DFT results

Within r²SCAN, Sr2RuO5 (space group Cmce) is found to have a density of 5.62 g/cm³, an energy above competing phases of 1 meV/atom, a cohesive energy of 5.19 eV/atom and a states at Fermi level of 0.10 per eV per atom.
ZrK2RbTeBrF4 (space group I4mm) was studied in r²SCAN, where its density equals 3.23 g/cm³ and its cohesive energy equals 4.36 eV/atom.